{"formula": "Sr5Mg", "sg": "C2/m", "xc": "r²SCAN", "stiffness matrix element C11 [GPa]": 23.7, "stiffness matrix element C12 [GPa]": 8.7, "stiffness matrix element C13 [GPa]": 6.9, "stiffness matrix element C22 [GPa]": 25.5, "stiffness matrix element C23 [GPa]": 8.7, "stiffness matrix element C33 [GPa]": 23.2}
{"formula": "Mo3Ru2N", "sg": "P4132", "xc": "r²SCAN", "stiffness matrix element C11 [GPa]": 459, "stiffness matrix element C12 [GPa]": 247, "stiffness matrix element C44 [GPa]": 122}
{"formula": "Ba5RhIn", "sg": "C2/c", "xc": "r²SCAN", "remark": "elastically unstable", "stiffness matrix element C44 [GPa]": -0.1, "stiffness matrix element C55 [GPa]": 7.0, "stiffness matrix element C66 [GPa]": 8.3, "stiffness matrix element C15 [GPa]": 0.8, "stiffness matrix element C25 [GPa]": 3.3, "stiffness matrix element C35 [GPa]": -1.1}
{"formula": "Sc6NiSe2", "sg": "P-62m", "xc": "r²SCAN", "stiffness matrix element C11 [GPa]": 125, "stiffness matrix element C12 [GPa]": 71.4, "stiffness matrix element C13 [GPa]": 51.0, "stiffness matrix element C33 [GPa]": 133, "stiffness matrix element C44 [GPa]": 63.8}
{"formula": "Y4Ga5Si2", "sg": "P2/m", "xc": "r²SCAN", "stiffness matrix element C44 [GPa]": 71.4, "stiffness matrix element C55 [GPa]": 24.0, "stiffness matrix element C66 [GPa]": 69.1, "stiffness matrix element C15 [GPa]": -4.2, "stiffness matrix element C25 [GPa]": 4.9, "stiffness matrix element C35 [GPa]": 1.0}
{"formula": "La2IrPdGe4", "sg": "Amm2", "xc": "r²SCAN", "stiffness matrix element C44 [GPa]": 51.3, "stiffness matrix element C55 [GPa]": 49.2, "stiffness matrix element C66 [GPa]": 34.4}
{"formula": "Zr5C4", "sg": "R-3m", "xc": "r²SCAN", "remark": "elastically unstable", "stiffness matrix element C11 [GPa]": 368, "stiffness matrix element C12 [GPa]": 103, "stiffness matrix element C13 [GPa]": 81.8, "stiffness matrix element C33 [GPa]": 316, "stiffness matrix element C44 [GPa]": -28.6, "stiffness matrix element C14 [GPa]": -38.3}
{"formula": "Cr2P3", "sg": "C2/m", "xc": "r²SCAN", "stiffness matrix element C46 [GPa]": -14.9}
{"formula": "Ca2Au2InGa3", "sg": "Cm", "xc": "r²SCAN", "stiffness matrix element C44 [GPa]": 57.5, "stiffness matrix element C55 [GPa]": 45.3, "stiffness matrix element C66 [GPa]": 33.4, "stiffness matrix element C15 [GPa]": -0.1, "stiffness matrix element C25 [GPa]": 2.5, "stiffness matrix element C35 [GPa]": 5.2}
{"formula": "ScZr4Se8", "sg": "R-3m", "xc": "r²SCAN", "stiffness matrix element C11 [GPa]": 128, "stiffness matrix element C12 [GPa]": 30.0, "stiffness matrix element C13 [GPa]": 31.3, "stiffness matrix element C33 [GPa]": 82.0, "stiffness matrix element C44 [GPa]": 34.5, "stiffness matrix element C14 [GPa]": -9.7}
{"formula": "Zr2IrAs", "sg": "P21/m", "xc": "r²SCAN", "stiffness matrix element C44 [GPa]": 92.6, "stiffness matrix element C55 [GPa]": 63.6, "stiffness matrix element C66 [GPa]": 87.1, "stiffness matrix element C15 [GPa]": -26.5, "stiffness matrix element C25 [GPa]": -9.3, "stiffness matrix element C35 [GPa]": -11.5}
{"formula": "Ba2GeS3F2", "sg": "Pnma", "xc": "r²SCAN", "stiffness matrix element C44 [GPa]": 23.2, "stiffness matrix element C55 [GPa]": 23.8, "stiffness matrix element C66 [GPa]": 30.3}